First-principles data

compound & symmetry & case & method & result \\
\hline
monoclinic Ge1 O6 W2 & C2/c & - & r²SCAN+U & ΔHf -1.90 eV atom⁻¹ \\
TlCu2S2 & I4/mmm & - & r²SCAN+rVV10 & ΔHf -0.35 eV atom⁻¹ \\
tetragonal ordered Cd0.5Zn0.5Sb2 & P4_1 & temperature: 600, bands: hse06, carriers: electrons, doping: 19 & AMSET without the carriers' screening of phonons (r²SCAN's bands fitted to HSE06's, with spin-orbit coupling) & polar optical phonon scattering rate of electrons in the pure crystal at 600 K 14.0 per ps; S (AMSET, ne = 10¹⁹ cm⁻³, T = 600 K) -325 μV/K \\
monoclinic As1 Rh1 Sb1 & P2_1/c & - & r²SCAN+rVV10 & net magnetic moment μ 0.00 μB per atom \\